First-principles data

Within LDA, UCoGa5 (space group P4/mmm, #123) is found to have a D(E) averaged from about 0.2 eV below to about 0.2 eV above EF of 0.619 states/eV per atom.